Relaxed structures from a DFT study of an N vacancy near the interface of Al2SiO5 on GaN(0001)

They can include metastable forms and reference structures, such as a clean host or a free molecule. Learned potentials proposed many of the starting structures, and made any amorphous part.

A periodic cell (Al30Ga75H4N74O76Si15, charge -3), relaxed in r2SCAN:
274
Lattice="11.4785 0 0 -0.4415 11.47 0 0.5053 -0.5656 23.5528" pbc="T T T"
N 3.594 0.909 0.021
N 0.484 1.647 0.045
N 11.235 4.767 0.004
N 4.964 6.269 0.005
N 9.389 10.846 0.046
N 8.092 5.536 0.077
N 7.235 8.593 0.058
N 2.7 3.95 0.153
Ga 0.846 8.066 0.24
Ga 8.469 0.689 0.507
Ga 5.391 1.49 0.483
Ga 7.586 3.722 0.564
Ga 4.514 4.497 0.602
Ga 9.898 6.015 0.613
Ga 6.703 6.805 0.634
Ga 5.826 9.803 0.591
Ga 2.791 10.532 0.603
Ga 2.251 2.175 0.697
Ga 10.733 3.01 0.668
Ga 3.569 7.437 0.671
Ga 8.994 9.036 0.684
Ga -0.304 11.321 0.677
Ga 1.513 5.379 0.752
N 8.488 0.658 2.48
N 5.411 1.43 2.467
N 7.614 3.72 2.524
N 0.607 8.28 2.49
N 5.864 9.86 2.545
N 2.31 2.158 2.623
N 10.711 2.951 2.605
N 4.534 4.473 2.574
N 9.846 6.013 2.57
N 6.746 6.784 2.589
N 3.672 7.54 2.646
N 8.976 9.066 2.608
N 2.773 10.592 2.556
N -0.323 11.343 2.602
N 1.444 5.234 2.701
Ga 6.731 0.169 3.167
Ga 3.659 0.894 3.198
Ga 0.547 1.657 3.248
Ga 8.929 2.439 3.173
Ga 5.853 3.202 3.177
Ga 2.776 3.954 3.233
Ga 11.152 4.737 3.243
Ga 8.075 5.509 3.188
Ga 4.983 6.256 3.218
Ga 1.888 7.049 3.238
Ga 10.346 7.8 3.18
Ga 7.189 8.571 3.2
Ga 4.1 9.327 3.208
Ga 1.01 10.036 3.182
Ga 9.377 10.862 3.205
N 6.738 0.163 5.133
N 8.941 2.44 5.135
N 5.855 3.205 5.137
N 3.65 0.907 5.16
N 0.554 1.668 5.199
N 2.771 3.957 5.191
N 11.151 4.733 5.19
N 8.068 5.504 5.15
N 4.975 6.259 5.172
N 1.886 7.043 5.203
N 10.292 7.808 5.158
N 7.179 8.573 5.159
N 4.092 9.338 5.17
N 1.004 10.093 5.162
N 9.384 10.866 5.16
Ga 11.594 -0.122 5.822
Ga 8.503 0.664 5.791
Ga 5.409 1.429 5.785
Ga 2.327 2.178 5.822
Ga 10.703 2.949 5.797
Ga 7.619 3.716 5.772
Ga 4.534 4.481 5.796
Ga 1.449 5.251 5.796
Ga 9.836 6.027 5.78
Ga 6.734 6.783 5.782
Ga 3.66 7.548 5.8
Ga 0.571 8.322 5.825
Ga 8.952 9.074 5.786
Ga 5.852 9.849 5.795
Ga 2.762 10.597 5.819
N 5.394 1.444 7.739
N 7.615 3.72 7.733
N 9.842 6.03 7.734
N 6.72 6.787 7.737
N 11.576 -0.115 7.801
N 8.51 0.67 7.751
N 2.314 2.183 7.797
N 10.708 2.958 7.755
N 4.517 4.495 7.75
N 1.448 5.26 7.756
N 3.659 7.55 7.755
N 0.577 8.343 7.79
N 8.945 9.08 7.753
N 5.841 9.856 7.756
N 2.755 10.599 7.794
Ga 8.065 5.521 8.315
Ga 6.731 0.182 8.354
Ga 3.65 0.903 8.418
Ga 0.532 1.673 8.405
Ga 8.946 2.455 8.381
Ga 5.836 3.229 8.369
Ga 2.761 3.985 8.395
Ga 11.163 4.745 8.358
Ga 4.957 6.269 8.405
Ga 1.902 7.045 8.39
Ga 10.286 7.816 8.372
Ga 7.172 8.571 8.368
Ga 4.081 9.316 8.43
Ga 9.361 10.851 8.436
Ga 1 10.122 8.482
N 8.078 5.541 10.25
N 6.721 0.218 10.286
N 5.823 3.252 10.321
N 11.173 4.747 10.323
N 1.91 7.045 10.335
N 10.314 7.806 10.32
N 7.156 8.562 10.315
N 3.646 0.904 10.398
N 0.506 1.676 10.383
N 8.952 2.479 10.352
N 2.749 3.991 10.372
N 4.947 6.251 10.372
N 4.082 9.29 10.393
N 9.313 10.847 10.433
N 0.988 10.16 10.516
Ga 5.408 1.456 10.945
Ga 2.292 2.191 10.891
Ga 7.604 3.784 10.852
Ga 9.836 6.032 10.853
Ga 6.722 6.776 10.89
Ga 0.593 8.313 10.947
Ga 5.855 9.876 10.901
Ga 8.445 0.707 10.989
Ga 10.703 2.996 10.979
Ga 4.507 4.496 11.036
Ga 1.444 5.29 10.955
Ga 8.918 9.009 11.027
Ga 11.489 -0.079 11.081
Ga 3.653 7.518 11.117
Ga 2.825 10.582 11.123
H 8.996 8.636 12.511
O 6.016 10.333 12.62
O 7.559 3.852 12.707
O 9.787 5.688 12.715
O 6.84 6.437 12.692
O 5.442 1.822 12.812
O 2.226 2.116 12.765
O 0.964 8.164 12.773
O 11.059 0.39 12.947
O 8.329 1.112 12.87
O 11.089 3.17 12.904
O 4.171 4.173 12.919
O 1.195 5.462 12.868
O 3.58 7.101 12.91
O 3.339 10.458 12.897
Al 7.089 2.29 13.42
Al 0.605 1.791 13.514
Al 11.146 4.848 13.472
Al 8.178 5.451 13.499
Al 3.86 2.265 13.608
Al 2.144 6.689 13.779
Al 9.485 0.231 13.939
O 8.133 10.128 14.032
Si 6.446 10.101 14.114
Si 0.551 8.839 14.186
Al 6.353 7.072 14.295
Si 4.277 4.79 14.441
O 1.332 10.232 14.403
Si 2.873 10.821 14.376
O 10.494 8.911 14.488
O 8.128 7.079 14.633
O 3.442 0.921 14.657
O 5.942 8.675 14.666
O 8.676 4.518 14.901
O 5.555 5.628 14.854
Al 8.833 8.675 14.867
O 7.033 2.45 15.09
O 4.076 3.282 15.143
O 2.944 5.535 15.079
O 1.15 7.567 15.095
O 6.456 -0.256 15.172
O 0.755 1.72 15.19
O 11.16 5.264 15.244
O 9.674 0.788 15.534
O 3.539 10.291 15.838
Si 9.731 4.771 16.013
Al 11.554 6.752 16.424
O 8.635 9.32 16.426
Al 0.999 0.774 16.548
Si 6.59 2.452 16.585
Al 5.601 -0.345 16.669
Al 3.539 2.41 16.736
O 5.224 1.531 16.832
O 10.098 3.357 16.769
O 0.725 10.534 16.812
O 1.786 3.503 16.87
Al 2.785 5.048 16.933
O 9.686 6.112 16.959
Al 9.433 1.458 17.075
O 2.622 0.963 17.294
O 6.525 3.895 17.252
O 1.467 6.179 17.35
O 11.137 8.129 17.417
Al 2.634 10.645 17.377
O 7.671 1.579 17.507
Al 0.242 3.221 17.598
O 3.909 6.594 17.606
O 3.947 3.869 17.783
O 6.719 6.727 17.768
O 6.511 10.149 17.782
O 11.306 1.387 17.853
Si 0.369 9.418 17.95
Si 8.132 9.73 17.851
O 2.012 9.063 18.151
O 4.18 10.821 18.215
O 9.317 -0.25 18.295
Al 8.437 6.711 18.27
Al 2.433 7.334 18.347
Si 5.304 6.88 18.506
Al 5.489 4.076 18.641
O 8.429 8.441 18.793
O 11.324 4.087 19.029
O 9.195 2.515 19.21
O 4.933 8.3 19.189
Al 5.391 10.045 19.223
O 11.235 10.235 19.158
Al 10.739 0.188 19.253
O 8.845 5.265 19.265
Al 7.553 1.746 19.391
Si 9.803 4.035 19.597
O 5.282 5.597 19.573
O 6.202 2.83 19.66
O 2.067 6.869 19.9
O 7.025 0.132 20.004
O 10.707 0.922 20.903
O 5.312 10.006 21.077
O 10.154 3.697 21.214
O 11.426 5.945 21.201
O 2.91 9.083 21.215
O 1.726 -0.363 21.253
O 7.749 2.095 21.286
O 1.451 2.645 21.312
O 9.295 7.386 21.264
O 0.156 8.679 21.339
O 7.983 9.849 21.303
O 4.602 2.966 21.39
O 6.259 7.519 21.364
Si 6.276 3.045 21.497
O 6.752 4.584 21.483
Si 2.276 6.597 21.464
Si 6.712 10.802 21.478
Al 9.48 2.099 21.635
Al 0.428 4.3 21.641
O 2.205 4.912 21.561
Al 5.588 5.889 21.563
O 3.948 6.715 21.632
Al 4.549 8.451 21.622
Al 0.885 1.038 21.74
Al 7.846 8.151 21.722
Si 1.488 9.576 21.744
Si 10.807 7.309 21.758
Al 3.016 3.378 21.867
H 4.022 0.325 22.554
H 8.54 4.995 22.609
H 9.902 10.209 22.579
N 7.17 -0.344 23.237
N 6.33 2.693 23.376
N 9.492 1.915 23.483
N 10.834 7.239 23.524
N 4.586 8.686 23.546
N 1.52 9.524 23.511

A periodic cell (Al30Ga75H4N74O76Si15, charge +3), relaxed in r2SCAN:
274
Lattice="11.4785 0 0 -0.4415 11.47 0 0.5053 -0.5656 23.5528" pbc="T T T"
N 3.566 0.954 0.027
N 0.975 10.155 0.016
N 2.671 4.066 0.06
N 8.024 5.574 0.094
N 10.316 7.853 0.085
N 9.366 10.9 0.055
O 1.818 7.11 0.234
Ga 8.432 0.743 0.511
Ga 5.375 1.509 0.522
Ga 5.82 9.828 0.533
Ga 10.646 3.056 0.625
Ga 7.532 3.751 0.57
Ga 4.513 4.559 0.624
Ga 6.647 6.84 0.621
Ga 3.659 7.561 0.643
Ga 2.813 10.583 0.607
Ga 0.078 -0.017 0.709
Ga 2.239 2.221 0.724
Ga 1.357 5.309 0.713
Ga 9.809 6.032 0.664
Ga 8.894 9.111 0.72
Ga 0.553 8.397 0.79
N 8.457 0.708 2.467
N 5.384 1.463 2.477
N 7.577 3.757 2.513
N 5.822 9.892 2.486
N 2.745 10.635 2.539
N 0.087 -0.048 2.604
N 2.284 2.227 2.608
N 10.674 3.015 2.552
N 4.492 4.523 2.56
N 1.4 5.301 2.618
N 9.808 6.062 2.582
N 6.695 6.827 2.565
N 3.62 7.588 2.581
N 8.927 9.121 2.618
N 0.535 8.379 2.665
Ga 6.703 0.195 3.17
Ga 3.639 0.945 3.211
Ga 8.894 2.487 3.178
Ga 5.819 3.243 3.186
Ga 2.742 4.023 3.243
Ga 8.016 5.544 3.197
Ga 4.942 6.307 3.224
Ga 7.131 8.61 3.208
Ga 4.074 9.37 3.215
Ga 9.338 10.921 3.225
Ga 0.509 1.741 3.259
Ga 11.114 4.784 3.256
Ga 1.873 7.084 3.266
Ga 10.239 7.843 3.273
Ga 0.992 10.168 3.275
N 6.715 0.191 5.118
N 3.625 0.951 5.148
N 8.921 2.48 5.118
N 5.826 3.245 5.124
N 8.035 5.541 5.135
N 7.145 8.611 5.144
N 0.531 1.721 5.182
N 2.738 4.008 5.17
N 11.133 4.775 5.173
N 4.941 6.306 5.155
N 1.864 7.08 5.19
N 10.252 7.846 5.191
N 4.068 9.374 5.151
N 0.985 10.153 5.194
N 9.362 10.909 5.153
Ga 11.563 -0.062 5.838
Ga 8.478 0.706 5.795
Ga 5.392 1.466 5.785
Ga 2.305 2.225 5.827
Ga 10.678 2.992 5.807
Ga 7.594 3.75 5.773
Ga 4.509 4.523 5.798
Ga 1.423 5.291 5.819
Ga 9.802 6.05 5.792
Ga 6.706 6.82 5.787
Ga 3.638 7.59 5.821
Ga 0.548 8.365 5.836
Ga 8.909 9.123 5.802
Ga 5.827 9.882 5.808
Ga 2.757 10.642 5.839
N 8.499 0.698 7.736
N 5.391 1.468 7.723
N 10.698 2.987 7.742
N 7.605 3.74 7.713
N 4.505 4.522 7.735
N 9.824 6.043 7.716
N 6.707 6.812 7.723
N 8.923 9.112 7.738
N 11.566 -0.074 7.784
N 2.307 2.216 7.781
N 1.435 5.292 7.752
N 3.645 7.585 7.755
N 0.564 8.376 7.774
N 5.829 9.875 7.751
N 2.761 10.631 7.784
Ga 8.047 5.539 8.315
Ga 10.262 7.834 8.342
Ga 6.725 0.2 8.35
Ga 3.649 0.937 8.412
Ga 0.526 1.71 8.404
Ga 8.937 2.481 8.381
Ga 5.83 3.255 8.36
Ga 2.751 4.018 8.399
Ga 11.149 4.771 8.364
Ga 4.946 6.297 8.404
Ga 1.886 7.079 8.396
Ga 7.16 8.59 8.381
Ga 9.354 10.878 8.424
Ga 4.076 9.345 8.452
Ga 0.997 10.163 8.452
N 8.069 5.541 10.234
N 6.733 0.214 10.273
N 8.959 2.488 10.34
N 5.828 3.265 10.301
N 11.17 4.761 10.308
N 1.891 7.083 10.332
N 10.29 7.809 10.259
N 7.161 8.569 10.319
N 3.661 0.931 10.375
N 0.519 1.701 10.364
N 2.743 4.02 10.364
N 4.941 6.273 10.353
N 4.083 9.318 10.416
N 1.002 10.198 10.436
N 9.334 10.854 10.396
Ga 9.825 6.045 10.838
Ga 5.435 1.465 10.912
Ga 2.305 2.215 10.88
Ga 7.607 3.789 10.859
Ga 1.431 5.322 10.943
Ga 6.723 6.777 10.891
Ga 0.55 8.359 10.877
Ga 5.868 9.883 10.925
Ga 11.513 -0.067 11.035
Ga 8.468 0.702 10.951
Ga 10.711 3.01 10.977
Ga 4.515 4.514 11.011
Ga 8.934 9.016 11.009
Ga 3.639 7.53 11.105
Ga 2.814 10.616 11.111
H 9.142 8.683 12.494
O 6.144 10.292 12.642
O 2.303 2.036 12.749
O 7.587 3.789 12.714
O 9.768 5.644 12.675
O 6.827 6.37 12.673
O 0.637 8.428 12.679
O 8.412 1.025 12.832
O 5.534 1.742 12.789
O 1.179 5.495 12.845
O 11.15 0.34 12.906
O 11.147 3.152 12.883
O 4.229 4.129 12.872
O 3.577 7.08 12.886
O 3.263 10.593 12.913
Al 7.185 2.204 13.411
Al 0.662 1.765 13.506
Al 3.948 2.172 13.53
Al 11.131 4.844 13.454
Al 8.185 5.393 13.501
Al 2.303 6.459 13.838
Al 9.58 0.141 13.861
Si 6.587 10.014 14.126
O 8.301 9.994 14.085
Si 0.639 8.772 14.205
Al 6.368 7.037 14.266
Si 4.412 4.664 14.416
Si 2.861 10.831 14.436
O 8.133 7.006 14.6
O 1.344 10.181 14.568
O 5.983 8.633 14.674
O 3.538 0.948 14.776
O 8.713 4.5 14.928
O 5.577 5.612 14.866
O 10.691 8.367 14.914
Al 8.928 8.515 14.945
O 4.395 3.141 15.039
O 2.956 5.207 15.032
O 1.455 7.542 14.974
O 7.32 2.303 15.091
O 6.661 -0.348 15.213
O 0.88 1.703 15.164
O 11.122 5.349 15.196
O 9.816 0.659 15.463
O 3.619 10.299 15.852
Si 9.724 4.9 16.047
Al 11.5 6.95 16.177
Al 3.977 2.144 16.487
O 8.662 9.094 16.535
Si 6.855 2.389 16.567
Al 5.277 10.96 16.641
Al 1.205 1.225 16.739
O 5.544 1.387 16.833
Al 2.484 4.68 16.774
O 9.643 6.303 16.913
Al 9.497 0.992 17.049
O 0.808 10.841 17.022
O 1.42 3.294 17.144
O 9.996 3.679 17.083
O 1.43 6.082 17.068
O 6.594 3.823 17.203
O 2.876 1.079 17.355
Al 2.713 10.736 17.386
O 3.907 3.77 17.511
O 4.003 6.891 17.461
O 11.405 8.177 17.463
O 7.914 1.588 17.6
O 6.686 6.852 17.801
O 6.563 10.019 17.827
Al 2.377 7.339 17.909
Si 8.16 9.582 17.93
O 11.16 1.441 17.993
Al 11.425 3.317 17.97
Si 0.499 9.547 17.976
O 2.129 9.133 18.138
Al 8.402 6.771 18.19
O 4.274 10.798 18.212
O 9.403 -0.407 18.301
Al 5.427 4.038 18.476
Si 5.248 6.943 18.49
O 8.47 8.389 18.983
Al 10.787 0.129 19.295
O 8.705 5.386 19.285
Al 5.434 10.057 19.251
O 11.332 10.212 19.284
Al 7.472 1.721 19.4
O 11.231 4.194 19.513
O 5.191 5.552 19.464
O 2.117 6.625 19.46
O 4.931 8.282 19.462
O 9.081 2.614 19.615
O 6.12 2.812 19.603
Si 9.564 4.183 19.782
O 7.062 0.04 19.98
O 10.748 1.003 20.901
Si 2.285 6.957 20.959
O 5.228 10.047 21.129
O 1.843 -0.312 21.316
O 1.471 2.853 21.264
O 9.44 7.124 21.349
O 2.508 8.597 21.261
O 7.932 9.759 21.326
O 7.577 1.921 21.362
O 4.583 2.454 21.396
O 9.889 3.967 21.437
O 6.294 7.378 21.365
Al 9.349 2.177 21.544
Si 6.197 2.891 21.512
Al 11.693 4.293 21.509
O 6.593 4.445 21.462
Al 5.524 5.79 21.464
O 0.724 6.268 21.496
O 3.781 6.552 21.486
Al 4.707 8.351 21.46
O 11.472 8.81 21.473
Si 6.696 10.772 21.501
Al 7.926 8.027 21.632
Al 0.883 1.105 21.708
Si 1.344 9.64 21.842
Al 3.109 3.049 21.886
Si 10.893 7.372 21.926
H 4.049 0.384 22.559
H 8.525 5.02 22.629
H 9.862 10.258 22.59
N 7.151 -0.345 23.253
N 9.434 1.954 23.418
N 6.268 2.71 23.415
N 11.662 4.265 23.439
N 4.556 8.718 23.407
N 0.984 1.184 23.546
N 5.406 5.739 23.489
N 7.726 8.028 23.543

A periodic cell (Al30Ga75H4N74O76Si15, charge +2, net moment 1 μB), relaxed in r2SCAN:
274
Lattice="11.4785 0 0 -0.4415 11.47 0 0.5053 -0.5656 23.5528" pbc="T T T"
N 0.5 1.687 0.047
N 10.407 7.812 0.041
N 3.619 0.925 0.054
N 8.086 5.577 0.116
N 7.312 8.626 0.056
N 9.443 10.878 0.061
N 5.031 6.339 0.193
Ga 8.493 0.71 0.52
Ga 5.412 1.508 0.53
Ga 7.573 3.747 0.58
Ga 5.908 9.857 0.562
Ga 2.858 10.566 0.596
Ga 2.282 2.209 0.665
Ga 10.669 2.981 0.651
Ga 4.514 4.532 0.66
Ga 1.381 5.143 0.716
Ga 9.901 6.019 0.653
Ga 0.62 8.374 0.735
Ga 9.028 9.087 0.709
Ga -0.269 11.384 0.692
Ga 6.815 6.889 0.754
Ga 3.805 7.645 0.767
N 8.51 0.683 2.487
N 5.434 1.454 2.497
N 7.624 3.751 2.534
N 5.88 9.883 2.528
N 2.326 2.218 2.588
N 10.71 2.983 2.586
N 4.528 4.51 2.598
N 1.451 5.285 2.614
N 9.858 6.047 2.593
N 0.599 8.344 2.635
N 9 9.103 2.627
N 2.796 10.624 2.555
N -0.294 11.382 2.61
N 6.774 6.828 2.663
N 3.66 7.583 2.655
Ga 6.753 0.192 3.187
Ga 3.675 0.94 3.2
Ga 0.562 1.707 3.244
Ga 8.933 2.465 3.19
Ga 5.865 3.23 3.195
Ga 8.088 5.521 3.234
Ga 7.208 8.626 3.245
Ga 4.125 9.393 3.248
Ga 9.402 10.902 3.228
Ga 2.786 3.989 3.254
Ga 11.148 4.759 3.253
Ga 5.002 6.282 3.25
Ga 1.904 7.062 3.281
Ga 10.298 7.82 3.271
Ga 1.049 10.141 3.268
N 6.753 0.183 5.138
N 8.954 2.465 5.133
N 5.864 3.236 5.138
N 3.658 0.938 5.151
N 0.57 1.699 5.182
N 2.771 3.993 5.182
N 11.171 4.76 5.176
N 8.082 5.527 5.169
N 4.982 6.296 5.177
N 1.898 7.062 5.204
N 10.3 7.832 5.198
N 7.194 8.609 5.18
N 4.107 9.366 5.18
N 1.025 10.128 5.198
N 9.403 10.893 5.166
Ga 0.127 -0.083 5.842
Ga 8.517 0.69 5.801
Ga 5.422 1.456 5.787
Ga 2.337 2.206 5.827
Ga 10.716 2.972 5.8
Ga 7.63 3.736 5.788
Ga 4.543 4.51 5.805
Ga 1.456 5.273 5.826
Ga 9.849 6.041 5.808
Ga 6.75 6.812 5.799
Ga 3.673 7.578 5.829
Ga 8.962 9.11 5.821
Ga 5.867 9.876 5.826
Ga 2.787 10.632 5.849
Ga 0.587 8.35 5.853
N 8.527 0.686 7.741
N 5.412 1.461 7.724
N 10.723 2.974 7.739
N 7.631 3.733 7.727
N 4.528 4.513 7.74
N 9.857 6.041 7.735
N 6.734 6.804 7.736
N 11.595 -0.095 7.796
N 2.33 2.201 7.782
N 1.457 5.279 7.756
N 3.668 7.574 7.761
N 0.595 8.363 7.793
N 8.959 9.094 7.762
N 5.852 9.867 7.767
N 2.778 10.619 7.799
Ga 6.748 0.197 8.35
Ga 8.076 5.534 8.322
Ga 3.672 0.926 8.415
Ga 0.548 1.696 8.401
Ga 8.962 2.471 8.38
Ga 5.852 3.246 8.363
Ga 2.773 4.004 8.394
Ga 11.172 4.756 8.368
Ga 4.97 6.288 8.406
Ga 1.914 7.062 8.406
Ga 10.302 7.825 8.381
Ga 7.186 8.583 8.386
Ga 9.377 10.868 8.432
Ga 4.094 9.333 8.46
Ga 1.019 10.143 8.484
N 8.089 5.546 10.242
N 6.744 0.219 10.265
N 8.969 2.486 10.334
N 5.841 3.263 10.3
N 2.753 4.003 10.35
N 11.177 4.747 10.308
N 1.916 7.054 10.333
N 10.332 7.808 10.312
N 7.17 8.568 10.323
N 3.673 0.921 10.373
N 0.527 1.687 10.359
N 4.955 6.268 10.351
N 4.086 9.304 10.42
N 9.335 10.849 10.4
N 1.009 10.173 10.488
Ga 5.444 1.462 10.919
Ga 2.313 2.201 10.869
Ga 7.62 3.79 10.856
Ga 1.441 5.295 10.942
Ga 9.846 6.035 10.858
Ga 6.733 6.775 10.89
Ga 0.604 8.327 10.947
Ga 5.872 9.885 10.911
Ga 11.511 -0.074 11.039
Ga 8.471 0.706 10.956
Ga 10.718 2.997 10.974
Ga 4.522 4.51 11.002
Ga 8.94 9.015 11.018
Ga 3.658 7.513 11.125
Ga 2.835 10.613 11.131
H 9.084 8.661 12.496
O 6.018 10.371 12.616
O 2.284 2.038 12.733
O 7.593 3.817 12.704
O 9.774 5.654 12.698
O 6.808 6.38 12.671
O 8.393 1.065 12.822
O 5.516 1.79 12.781
O 4.181 4.157 12.84
O 1.139 5.474 12.826
O 1.004 8.24 12.755
O 11.118 0.338 12.887
O 11.125 3.135 12.88
O 3.577 7.04 12.904
O 3.285 10.643 12.921
Al 7.167 2.242 13.407
Al 0.645 1.745 13.485
Al 3.927 2.235 13.509
Al 11.12 4.814 13.471
Al 8.172 5.434 13.497
Al 2.132 6.636 13.754
Al 9.544 0.153 13.863
O 8.169 10.067 14.013
Si 6.48 10.071 14.091
Si 0.591 8.845 14.196
Al 6.328 7.056 14.261
Si 4.28 4.762 14.374
Si 2.872 10.872 14.441
O 10.531 8.842 14.521
O 1.367 10.217 14.527
O 8.11 7.047 14.584
O 5.924 8.66 14.612
O 3.546 0.994 14.766
O 5.485 5.657 14.844
Al 8.854 8.611 14.844
O 8.667 4.535 14.922
O 4.261 3.227 15.008
O 2.827 5.304 14.987
O 0.869 1.639 15.13
O 7.247 2.348 15.084
O 1.204 7.541 15.057
O 6.544 -0.309 15.188
O 11.128 5.263 15.241
O 9.745 0.706 15.455
O 3.575 10.336 15.872
Si 9.696 4.819 16.052
Al 11.532 6.786 16.348
Al 3.875 2.129 16.403
O 8.602 9.126 16.451
Si 6.767 2.414 16.559
Al 1.126 1.172 16.72
Al 2.381 4.64 16.693
Al 5.222 10.99 16.657
O 5.453 1.42 16.809
Al 9.433 1.073 17.043
O 1.302 3.293 17.045
O 9.915 3.524 17.001
O 9.698 6.198 16.971
O 0.736 10.83 16.994
O 6.49 3.852 17.183
O 1.49 6.098 17.194
O 4.083 7.243 17.24
O 2.802 1.078 17.332
O 11.253 8.217 17.315
O 3.788 3.762 17.44
Al 2.656 10.743 17.416
O 7.817 1.614 17.585
O 6.747 6.769 17.739
O 6.526 10.065 17.778
Al 11.35 3.236 17.943
Al 2.483 7.423 17.918
Si 0.394 9.53 17.926
Si 8.127 9.614 17.855
O 11.123 1.399 17.986
O 2.022 9.14 18.096
O 9.345 -0.381 18.24
Al 8.44 6.757 18.239
O 4.233 10.81 18.237
Si 5.3 7.118 18.28
Al 5.279 3.997 18.417
O 8.445 8.422 18.905
O 4.867 5.663 19.166
O 11.207 10.143 19.241
Al 10.702 0.084 19.307
O 8.704 5.377 19.346
Al 5.453 10.11 19.263
Al 7.395 1.786 19.397
O 11.171 4.1 19.436
O 5.094 8.319 19.389
O 2.448 6.803 19.515
O 9.013 2.606 19.586
O 5.99 2.829 19.577
Si 9.562 4.149 19.814
O 7.117 0.084 19.967
Si 3.488 5.869 20.19
O 3.077 4.398 20.554
O 10.646 0.935 20.917
O 5.382 10.041 21.132
O 2.98 9.066 21.241
O 1.71 -0.367 21.319
O 9.483 7.284 21.345
O 7.515 1.988 21.365
O 1.354 2.696 21.359
O 9.881 3.866 21.449
O 6.317 4.449 21.432
O 0.343 5.923 21.377
O 6.439 7.459 21.41
Al 4.62 8.429 21.442
O 0.335 8.578 21.387
O 8.081 9.872 21.355
Al 9.313 2.128 21.542
O 4.58 2.195 21.529
Al 11.71 4.202 21.532
O 4.123 6.595 21.505
Si 6.785 10.811 21.494
Si 6.083 2.855 21.564
Al 0.817 1.034 21.746
Al 3.114 3.116 21.677
Al 8.025 8.141 21.679
Si 1.575 9.567 21.745
Si 11.013 7.236 21.806
Al 5.753 5.959 21.925
H 4.116 0.4 22.585
H 9.937 10.241 22.595
H 8.605 5.052 22.651
N 7.209 -0.331 23.272
N 9.441 1.925 23.434
N 6.297 2.733 23.466
N 3.23 3.473 23.537
N 11.68 4.175 23.51
N 4.657 8.726 23.473
N 1.569 9.535 23.549
